Simulation summary

When RbTlBe2F8 (C2/m, No. 12) is calculated with r2SCAN shifted to the HSE06 gap, the refractive index in the long-wavelength limit is 1.43, the high-frequency dielectric constant is 2.03, the real part of the complex refractive index at 589 nm is 1.44, the Δn (long-wavelength limit) is 0.020, the optical birefringence at 589 nm is 0.021 and the Abbe number is 59.
We ran HSE06 on Sr2TeBrCl (C2/m) and found that its computed Eg (direct) is 3.72 eV, its computed E_gap with SO coupling is 3.59 eV and its computed lowest direct energy gap with spin–orbit effects is 3.59 eV.
We ran r2SCAN on Zn4MnS5 (Cm, No. 8) and found that its zz component of the Mn electric-field-gradient tensor in its principal axis system is -0.80 ×10²¹ V/m², its Mn-site field-gradient asymmetry parameter is 0.13, its absolute value of eQV_zz/h at the manganese nucleus is 6.36 MHz and its Mn NQR frequency ν_NQR (highest line) is 1.90 MHz.
When RbMnNpO6 (P312, No. 149) is calculated with r2SCAN+U, the number of electrons in occupied 4p states per Rb atom is 6.0, the band center ε_4p − E_VBM of occupied Rb states is -8.47 eV, the number of electrons in occupied 3d states per Mn atom is 4.8, the band center ε_3d − E_VBM of occupied Mn states is -3.80 eV, the number of electrons in occupied 6d states per Np atom is 1.7 and the band center ε_6d − E_VBM of occupied Np states is -3.73 eV.
We ran r2SCAN on BaPbTeO6 (P312) and found that its 11 component of the elastic stiffness tensor in Voigt notation is 175 GPa, its 12 component of the elastic stiffness tensor in Voigt notation is 96.3 GPa, its 13 component of the elastic stiffness tensor in Voigt notation is 47.5 GPa, its 33 component of the elastic stiffness tensor in Voigt notation is 91.0 GPa, its 44 component of the elastic stiffness tensor in Voigt notation is 32.1 GPa and its 15 component of the elastic stiffness tensor in Voigt notation is -13.4 GPa.
We ran r2SCAN+SOC on La2TeO5 (P21/c) and found that its VB spin splitting is 0.00 meV, its spin-splitting coefficient αVB is 0.00 eV Å, its conduction-band spin splitting is 0.00 meV and its conduction band spin splitting parameter αc is 0.00 eV Å.
We ran r2SCAN+rVV10 on MgGa2Te4 (P-42m, No. 111) and found that its computed lowest direct energy gap with spin–orbit effects is 0.84 eV.
When C10H6AgNO2 (P-1, No. 2) is calculated with r2SCAN+rVV10, the V/N is 10.0 Å³/atom.
We ran r2SCAN+rVV10 on SnTeS4 (P2/m, No. 10) and found that its 11 component of the elastic stiffness tensor in Voigt notation is 107 GPa, its 12 component of the elastic stiffness tensor in Voigt notation is 29.7 GPa, its 13 component of the elastic stiffness tensor in Voigt notation is 12.5 GPa, its 22 component of the elastic stiffness tensor in Voigt notation is 121 GPa, its 23 component of the elastic stiffness tensor in Voigt notation is 12.0 GPa and its 33 component of the elastic stiffness tensor in Voigt notation is 27.9 GPa.
When Li3FeP8O24 (C2, No. 5) is calculated with r2SCAN+U, the saturation magnetization is 0.19 T and the spin polarization of the density of states at the Fermi level is -100 %.
We ran r2SCAN on TlCdGaF6 (Imma, No. 74) and found that its number of electrons in occupied 4s states per Ga atom is 0.4, its band center ε_4s − E_VBM of occupied Ga states is -6.06 eV, its number of electrons in occupied 4p states per Ga atom is 0.6, its band center ε_4p − E_VBM of occupied Ga states is -3.90 eV, its number of electrons in occupied 2p states per F atom is 5.6 and its band center ε_2p − E_VBM of occupied F states is -2.37 eV.
When Ba2VO(PO4)2 (C2/c, No. 15) is calculated with r2SCAN+U shifted to the HSE06 gap, the principal index of refraction at λ = 589 nm with vibration direction 6° from c is 1.69, the n(589 nm) nearly ⊥ bc is 1.69 and the refractive index at 589 nm for light polarized along b is 1.75.
We ran r2SCAN+rVV10 on TaMo2Se6 (C2/m, No. 12) and found that its absolute value of eQV_zz/h at the molybdenum nucleus is 4.71 MHz and its Mo NQR frequency ν_NQR (highest line) is 1.41 MHz.
When Ca2MgSi2O7 (P-421m) is calculated with r2SCAN, the average Bader volume of Ca is 12.5 Å3, the average Bader volume of Mg is 4.8 Å3, the average Bader volume of Si is 2.8 Å3 and the average Bader volume of O is 16.7 Å3.
We ran r2SCAN shifted to the HSE06 gap+SOC on BiScBr6 (C2, No. 5) and found that its direct absorption onset at α = 1 μm⁻¹ is 3.52 eV, its computed absorption onset relative to the band gap is 0.05 eV, its direct absorption onset at α = 10 μm⁻¹ is 3.56 eV, its coefficient of direct absorption for 589 nm light is 0.00 per μm and its maximum theoretical PV efficiency for a 0.5-micrometer-thick absorber (direct absorption only) is 1.2 %.
When CoRh2Ir8 (C2/m, No. 12) is calculated with r2SCAN, the worst-axis ρ0λ is 11.7 ×10⁻¹⁶ Ω m².
We ran r2SCAN on Mn2Fe (Cmcm, No. 63) and found that its mean atomic spin moment of iron including its induced spin density is 2.77 μB.
When AcAg2BSe4 (I222) is calculated with r2SCAN shifted to the HSE06 gap, the RI at 589 nm (along a) is 3.11, the refractive index at 589 nm for light polarized along b is 3.20 and the n (E ∥ c, λ = 589 nm) is 2.99.
When CsZn2MnI8 (R-3, No. 148) is calculated with r2SCAN+U+rVV10, the Mn spin moment magnitude (with SOC) is 4.58 μB and the net spin magnetisation including spin-orbit coupling is 4.70 μB per formula unit.
We ran r2SCAN+U+rVV10 on WBr3Cl (P-1, No. 2) and found that its m*h (6° off [111]) is 2.3 m₀, its m*h (13° off [1−11]) is 7.0 m₀ and its m*h (16° off [11−1]) is 20 m₀.
We ran r2SCAN on Ti3Ir2Zn2 (Cmmm, No. 65) and found that its number of electrons in occupied 3d states per Ti atom is 3.0, its occupied Ti 3d band center relative to the Fermi level is -1.97 eV, its number of electrons in occupied 5d states per Ir atom is 8.0, its occupied Ir 5d band center relative to the Fermi level is -3.16 eV, its number of electrons in occupied 3d states per Zn atom is 9.9 and its occupied Zn 3d band center relative to the Fermi level is -7.54 eV.
When Sr2Ag2In (P4/mbm, No. 127) is calculated with r2SCAN, the shortest Ag–Ag distance is 2.78 Å, the nearest-neighbour bond length d(Sr–Ag) is 3.15 Å and the nearest-neighbour bond length d(Ag–In) is 3.25 Å.
We ran r2SCAN on Ba8Al (I4/mmm, No. 139) and found that its d ln μ/d ln V of the magnetic moment μ is 0.71 and its bulk modulus B is 8.7 GPa.
When Li2AgNpO6 (C2/m, No. 12) is calculated with r2SCAN (remark: Its Ag is formally divalent, but has no moment here. Opposed spins weren't tried, and may lie lower and have a far wider gap, so this state and its values may be false), the number of electrons in occupied 2p states per O atom is 4.6 and the band center ε_2p − E_VBM of occupied O states is -2.44 eV.
When Mn2BrCl4 (Fdd2, No. 43) is calculated with r2SCAN+U+rVV10, the density of electronic states at εF is 0.17 per eV per atom.
When Sc11Rh4Al9 (Cmmm, No. 65) is calculated with r2SCAN, the real part of the dielectric constant at a wavelength of 633 nm is -1.5 and the Im(ε) at 633 nm is 20.
We ran r2SCAN+SOC on Sr2Hg(BO3)2 (C2/m) and found that its VB spin splitting is 0.00 meV, its spin-splitting coefficient αVB is 0.00 eV Å, its conduction-band spin splitting is 0.00 meV and its conduction band spin splitting parameter αc is 0.00 eV Å.
We ran r2SCAN on Sr2Pd3Au4 (Fmmm, No. 69) and found that its density of electronic states at εF is 0.30 per eV per atom.
When EuIrIn4 (Pmma) is calculated with r2SCAN, the maximum spin moment within an atomic sphere is 6.82 μB.
We ran r2SCAN on PdPtZn (Cm, No. 8) and found that its density of electronic states at εF is 0.40 per eV per atom.
We ran r2SCAN on Ho3SbO3 (C2/m, No. 12) and found that its 11 component of the elastic stiffness tensor in Voigt notation is 176 GPa, its 12 component of the elastic stiffness tensor in Voigt notation is 84.0 GPa, its 13 component of the elastic stiffness tensor in Voigt notation is 68.1 GPa, its 22 component of the elastic stiffness tensor in Voigt notation is 214 GPa, its 23 component of the elastic stiffness tensor in Voigt notation is 83.8 GPa and its 33 component of the elastic stiffness tensor in Voigt notation is 164 GPa.
We ran r2SCAN+SOC on C30H18N6 (P-1) and found that its VB spin splitting is 0.00 meV, its spin-splitting coefficient αVB is 0.00 eV Å, its conduction-band spin splitting is 0.00 meV and its conduction band spin splitting parameter αc is 0.00 eV Å.